Simulation summary

| compound | space group | case | theory | result |
|---|---|---|---|---|
| FeAl | Pm-3m | - | GW (G0W0 from PBEsol) | D(E) averaged from about 0.2 eV below to about 0.2 eV above EF 1.166 states/eV per atom; electron spin polarization in an energy window around EF -77.46 % |
| Ba2Au2Sn | Immm | under biaxial strain of +3% in the (100) plane, other dimensions fixed | AM05 | D(E) averaged from about 0.2 eV below to about 0.2 eV above EF 0.376 states/eV per atom |
| RbAu5 | P6/mmm | - | LDA | D(E) averaged from about 0.2 eV below to about 0.2 eV above EF 0.227 states/eV per atom |
| NaMoCl6 | R-3 | +3% [0001] uniaxial strain | OFR2 | D(E) averaged from about 0.2 eV below to about 0.2 eV above EF 0.652 states/eV per atom; electron spin polarization in an energy window around EF 99.99 %; maximum local spin moment 0.892 μ_B; strain energy per atom 0.782 meV/atom; uniaxial stress σ (positive in tension) 0.680 GPa |
| D022 VNi3 | - | - | PBEsol | D(E) averaged from about 0.2 eV below to about 0.2 eV above EF 0.661 states/eV per atom; average Fermi velocity 2.734 10⁵ m/s; direction-averaged ωp 3.862 eV; intraband plasma energy for polarisation parallel to the basal plane 3.870 eV; intraband plasma frequency ωp (E ∥ c) 3.848 eV; ρ0λ averaged over transport directions 11.74 10⁻¹⁶ Ω m² |
| ZrIrPtZn | I-4m2 | - | BEEF-vdW | D(E) averaged from about 0.2 eV below to about 0.2 eV above EF 0.329 states/eV per atom; average Fermi velocity 6.933 10⁵ m/s |
| SnGeSi | P-3m1 | [11-20]–[1-100] shear strain: +5.4% | vdW-DF3-opt2 | D(E) averaged from about 0.2 eV below to about 0.2 eV above EF 0.064 states/eV per atom |
| eta-AuSn4 | Ccce | - | HSE06 | D(E) averaged from about 0.2 eV below to about 0.2 eV above EF 0.384 states/eV per atom |
| MoSi2-type Au2Al | - | -0.8% [110] uniaxial strain | r²SCAN | D(E) averaged from about 0.2 eV below to about 0.2 eV above EF 0.223 states/eV per atom; average Fermi velocity 12.30 10⁵ m/s; strain energy per atom 0.351 meV/atom; uniaxial stress σ (positive in tension) -0.888 GPa |
| Cu2CdSnSTe3 | Cm | at 1 GPa | LDA | D(E) averaged from about 0.2 eV below to about 0.2 eV above EF 0.065 states/eV per atom |
| Mo6Sn2O | P-3m1 | - | LDA | D(E) averaged from about 0.2 eV below to about 0.2 eV above EF 0.667 states/eV per atom |
| Hf4AlC2Te | P-6m2 | - | LAK | D(E) averaged from about 0.2 eV below to about 0.2 eV above EF 0.193 states/eV per atom |
| RhIn2 | Cmc21 | - | HSE06 | D(E) averaged from about 0.2 eV below to about 0.2 eV above EF 0.277 states/eV per atom; Hill-averaged shear modulus GH 34.92 GPa; Young's modulus (Voigt–Reuss–Hill average) 93.44 GPa; Poisson's ratio (Voigt–Reuss–Hill average) 0.338; polycrystalline longitudinal elastic wave velocity vl 4.128 km s⁻¹; isotropic aggregate VS 2.042 km s⁻¹ |
| TaRu | Cmmm | - | r²SCAN-L | D(E) averaged from about 0.2 eV below to about 0.2 eV above EF 0.866 states/eV per atom; average Fermi velocity 4.349 10⁵ m/s |
| TaMo3 | Immm | [010]–[001] shear strain: +4.5% | r²SCAN+D3(BJ)-ATM | D(E) averaged from about 0.2 eV below to about 0.2 eV above EF 0.445 states/eV per atom; average Fermi velocity 7.517 10⁵ m/s; strain energy per atom 15.65 meV/atom; shear stress 6.967 GPa |
| TiMo7 | P4/mmm | (001) in-plane biaxial strain of -1% | PBEsol | D(E) averaged from about 0.2 eV below to about 0.2 eV above EF 0.494 states/eV per atom; strain energy per atom 4.860 meV/atom; average in-plane stress (σxx + σyy)/2 (tensile > 0) -5.297 GPa |